Simulation summary

When CH$_3$CHCH$_2$* dissociation to CH$_3$CHCH* + H* on the CoSi(100) surface exposing both Co and Si is calculated with rev-vdW-DF2 (remark: this method missed its lab check), the E$_{TS}$ − E$_{IS}$, with the adsorbed reactant as initial state is 1.00 eV and the transition-state energy relative to the gas-phase reactant is -0.32 eV. We ran DFT (r2SCAN) on an In atom (bonded to 5 O; 3.48 Å from the defect) at interstitial H (charge +1; as a hydroxyl; nearest metals In at 2.5 Å, Zn at 2.6 Å, In at 2.6 Å, Zn at 2.7 Å and Ga at 2.9 Å) in amorphous InGaZnO4 of low density (5.53 g/cm³) (remark: not checked against measurements; a learned potential made the glass; includes a lasting rearrangement of the glass; without the cell's charged background, about 0.2 eV higher per unit of positive charge; with the core hole its sign may differ) and found that its In 1s binding energy shift in the initial-state approximation, relative to the In mean in the pristine film is -0.28 eV and its In 1s binding energy shift without final-state effects, relative to the same atom in the absence of the defect is -0.18 eV. When a C atom (in C6H16HfN2; bonded to 3 H and C; C-C 1.52 Å) of the adsorbed product of the step O-H* + O-Hf(NEtMe)3* → (O)2Hf(NEtMe)2* + HNEtMe (earlier: Hf(NEtMe)4 binds at O-H and loses NEtMe as HNEtMe) on hydroxylated m-HfO$_2$($\bar{1}$11) with terminal and bridging OH coverages of 2.3 and 2.3 nm⁻² (coverage = 0.76/nm2) is calculated with r2SCAN+rVV10 (remark: the product may have lower forms), the distance from C to its nearest bonded H neighbour is 1.09 Å, the longest C–H bond length is 1.10 Å and the height above the topmost non-hydrogen atom of the adsorbate-free surface is 2.0 Å. When the transition state in the aqueous cleavage of the Ta-O bond of TaO(OH)2-OTaO(OH)2 (a cluster model of Ta2O5) by acid hydrolysis with H3O⁺ (4 further explicit waters, etchant at 1 mol/L, hydrolysis; at this point: Ta-O breaks) is calculated with ωB97M-V/SMD//B3LYP-D4, the Ta-O Wiberg bond order (bond to the leaving group) is 0.06, the IAO atomic charge at the Ta centre is 2.07 e and the IAO charge on the leaving O is -0.79 e. We ran hybrid DFT (HSE06) on tetragonal Rh$_3$P$_2$ (space group P$\bar{4}$m2) (at the r2SCAN equilibrium geometry) (remark: the lattice has imaginary phonons at 295 K in one or more functionals) and found that its ⟨v$_F$⟩ is 5.25 ×10⁵ m/s. We ran HSE06 on r2SCAN geometries on an In atom (neighbours O at 2.08, 2.14, 2.14, 2.16 and 2.19 Å; nearest metal Zn at 3.17 Å; 5.1 Å from the defect) at an O vacancy (charge +1; the missing O was bonded to 1 In, 1 Ga and 2 Zn; nearest metals Ga at 1.9 Å, Zn at 2.0 Å, Zn at 2.3 Å, In at 2.8 Å and Ga at 3.5 Å) in amorphous InGaZnO_x (In/Ga/Zn molar ratio 1/3/6) (remark: not checked against measurements; a learned potential made the glass; this method's Ga and In couplings were 30 to 70% too small in two measured radicals; the isotropic part lacks core polarization; this form is never the stable one in HSE06) and found that its isotropic part of the ¹¹⁵In hyperfine tensor is 80.7 MHz, its ¹¹⁵In hyperfine interaction along the principal axis of weakest coupling is 78.7 MHz, its principal value of A(¹¹⁵In) with the second-largest magnitude is 78.7 MHz and its ¹¹⁵In A-tensor principal value (largest by absolute value) is 84.7 MHz. When an N vacancy near the interface of Si$_3$N$_4$ on polar GaN surfaces (d = 3.9 Å from interface 1 into GaN, (0001) Ga-face of GaN abutting Si$_3$N$_4$, NN: 4 Ga) is calculated with hybrid DFT (HSE06) (remark: one site in one model; this method missed its lab check), the defect transition level (+3/+1) above E$_V$ of GaN is 0.47 eV, the depth of the (+3/+1) level below the GaN conduction band minimum is 2.74 eV, the Fermi level above the amorphous Si$_3$N$_4$ VBM at which charge states +3 and +1 have equal formation energy is -0.09 eV, the thermodynamic transition level (+3/+1), energy below the conduction band minimum of amorphous Si$_3$N$_4$ is 4.53 eV, the defect transition level (+1/0) above E$_V$ of GaN is 2.82 eV and the depth of the (+1/0) level below the GaN conduction band minimum is 0.39 eV. When adsorbed CH$_2$CHC on Al-terminated Al$_3$Ti(110) is calculated with r2SCAN+rVV10//rev-vdW-DF2 (remark: the same calculation in rev-vdW-DF2 missed its lab check), the energy of formation from CH$_4$(g) and H$_2$(g) is 3.75 eV. We ran DFT-PBEsol on a single Cu adatom on Cu(111) with a quarter monolayer of O (remark: not checked against measurements; the added element's arrangement is assumed) and found that its minimum activation energy for surface diffusion by hopping is 0.941 eV. When a complex of a missing Si atom and a missing N atom in β-Si$_3$N$_4$ (N site with 3 Si ligands, mean bond length 1.73 Å, net spin moment 0 μB when the charge is -1 and 1 μB when it is -2, metastable geometry at charge -1) is calculated with DFT (r2SCAN) (remark: a lower electronic state was found; one charge is never the lowest (negative U)), the mass-weighted structural difference ΔQ = (Σ m$_i$ ΔR_i²)^½ between charge states -1 and -2 is 0.48 amu^½ Å and the ΔR$_{max}$ between charge states -1 and -2 is 0.04 Å. When an O atom (in C2H3O2; bonded to C, and to Si of the surface) of reacted acetic acid (split into C2H3O2 (on Si) and H (on O)) on dried amorphous SiO2, with strained, exposed Si and 1.4 free OH per nm² (coverage 0.69 per nm²) is calculated with r2SCAN on r2SCAN+rVV10 geometries (remark: one small patch, and a learned potential made the glass; the surface is metastable, as it has a lower form; other products may be lower), the ground-state Bader charge of O is -1.38 e, the Bader charge of O with the core hole (hole charge included) is -0.78 e and the adsorbate Bader electron gain in the core-hole state (overstates charge transfer) is 0.14. When Ru(0001)-adsorbed Si(CH$_3$)$_3$(OC(CH$_3$)(CHC(CH$_3$)(O))) is calculated with rev-vdW-DF2 (remark: this method missed its lab check on binding energies), the adsorption free energy in the harmonic approximation at 200 °C and 10 Pa is -0.95 eV, the adsorption free energy in the harmonic approximation at 300 °C and 10 Pa is -0.61 eV and the adsorption free energy in the harmonic approximation at 400 °C and 10 Pa is -0.27 eV. When an O atom (bonded to 2 In, 1 Ga and 1 Zn; 3.86 Å from the defect) at interstitial H (charge +1; as a hydroxyl; nearest metals Zn at 2.2 Å, Zn at 2.6 Å, In at 2.6 Å, In at 2.7 Å and In at 2.8 Å) in amorphous InGaZnO_x (In/Ga/Zn molar ratio 4/2/3) is calculated with HSE06 on r2SCAN geometries (remark: such values missed their lab check; a learned potential made the glass), the ¹⁷O QCC (C_Q) is -2.37 MHz. We ran DD-PBE0 on HSE06 geometries on a substitutional Pt atom in diamond cubic Si (space group Fd$\bar{3}$m) (charge -1, spin 1/2, about C1 symmetry, nucleus: Pt with 4 Si at 2.31 to 2.34 Å, part of the defect and with the most spin) (remark: transition-metal guests' couplings missed their lab check; not the lowest state that a search found; the ground state is unsure; the orbital term is left out, and may be large) and found that its axial component (A$_∥$ − A$_{iso}$)/2 of the ¹⁹⁵Pt hyperfine tensor is 242 MHz. When an In atom (with a share of the trapped electrons; neighbours O at 2.12, 2.25, 2.27 and 2.64 Å; nearest metal In at 3.19 Å; 2.48 Å from the defect) at interstitial H (charge -1; as a hydroxyl; nearest metals In at 2.5 Å, Zn at 2.6 Å, In at 2.7 Å, In at 2.7 Å and In at 3.0 Å) in amorphous InGaZnO_x (In/Ga/Zn molar ratio 4/1/1) is calculated with LAK ΔSCF on r2SCAN geometries (remark: not checked against measurements; a learned potential made the glass; it may ionize in a larger cell; metals trap two of the electrons, and in HSE06 such forms are almost never as stable as charge +1; without the cell's charged background, about 0.2 eV higher per unit of positive charge), the ΔBE(In 3d) relative to the In mean in the defect-free film is -0.73 eV. When the gas-phase dissociative electron attachment e⁻ + CoCp(OH2) → Co(OH2)⁻ (as loosely held pieces) + Cp is calculated with r2SCAN-D4//ωB97X-D3(BJ) (remark: not checked against measurements), the thermodynamic threshold (T = 0 K) is 2.49 eV. We ran rev-vdW-DF2 on CO_ads → C$_{ads}$ + O_ads on Rh(211) (O precoverage 7.5 nm⁻²) (A = 1.07 nm²) (remark: this method missed its lab check on clean surfaces' barriers; the layer rearranges into a higher form than its reference, and a lower one may exist; the barrier may be too low, as DFT didn't follow the whole path) and found that its E$_{TS}$ − E$_{IS}$, with the adsorbed reactant as initial state is 2.81 eV, its transition-state energy relative to the separately adsorbed products is 1.41 eV, its transition-state energy relative to the gas-phase reactant is 1.14 eV and its transition-state energy relative to that on the clean surface, both referenced to the gas phase is 1.61 eV. We ran DFT (r2SCAN) on an In atom (bonded to 6 O; 3.76 Å from the defect) at interstitial H (charge -1; as H on metal; nearest metals In at 1.9 Å, In at 2.0 Å, In at 2.9 Å, In at 3.1 Å and In at 3.1 Å) in In$_2$O$_3$ in the amorphous state (remark: not checked against measurements; a learned potential made the glass; usually not the lowest form at this charge; without the cell's charged background, about 0.2 eV higher per unit of positive charge; with the core hole its sign may differ) and found that its In 1s binding energy shift in the initial-state approximation, relative to the In mean in the pristine film is -0.16 eV and its In 1s binding energy shift without final-state effects, relative to the same atom in the absence of the defect is 0.01 eV. When a CuInP2S6-type monolayer of CuInP2S6 (in a form with no polar shift, on its own relaxed lattice) is calculated with DFT (LDA) (remark: not checked against measurements), the total energy referenced to the polar configuration is 206.59 meV per 10-atom cell. We ran B2GP-PLYP-D3(BJ)//ωB97X-D3(BJ) on the gas-phase dissociative ionization e⁻ + tBuF → CH3CF(CH2)CH3 + H⁺ + 2 e⁻ (parent molecule: tert-butyl fluoride) (remark: this method's mean absolute error is over its lab check's limit) and found that its thermodynamic threshold (T = 0 K) is 17.88 eV. When substitutional P on the O site in α-BeO (neutral defect, S = 1/2, concentration 1 × 10²⁰ cm⁻³, directionally averaged) is calculated with r2SCAN + T-matrix and Boltzmann transport (remark: this method missed its lab check; leaves out scattering by the defect's spin or reorientation; the change in the bonds probably reaches beyond the atoms calculated), the LTC at room temperature with a 20 nm boundary MFP is 38.5 W/m-K, the LTC at room temperature with a 100 nm boundary MFP is 73.1 W/m-K and the LTC at room temperature with a 1000 nm boundary MFP is 105 W/m-K. We ran ωB97M-V//ωB97X-D3(BJ) on gaseous Ni(PMe3) (name: (trimethylphosphine)nickel) (remark: a ground state's spin is unsure) and found that its Ni 3d character of the orbital vacated on vertical ionization is 98 % and its root-mean-square orbital radius r$_{rms}$ of the electron removed by vertical ionization is 0.8 Å. When an O atom (bonded to 1 In and 2 Ga; 2.89 Å from the defect) at interstitial H (charge -1; as H on metal; nearest metals Ga at 1.8 Å, In at 1.8 Å, In at 2.9 Å, Ga at 3.0 Å and Ga at 3.3 Å) in amorphous oxide of In and Ga in the atomic ratio 2:1 is calculated with LAK on r2SCAN geometries (remark: such values missed their lab check; a learned potential made the glass; usually not the lowest form at this charge), the ¹⁷O QCC (C_Q) is 5.71 MHz. When a layer of adsorbed C$_6$H$_6$ on silicon-terminated TiSi$_2$ (111) with the C54 structure (Strukturbericht) (A = 1.82 nm²) is calculated with optB88-vdW//rev-vdW-DF2 (remark: not checked against measurements; at best metastable in rev-vdW-DF2; a forced packing, past saturation; lies above a mixture of thinner and denser layers in rev-vdW-DF2), the average adsorption energy per adsorbate at a coverage of 3.9 nm⁻² (negative if bound) is 0.77 eV.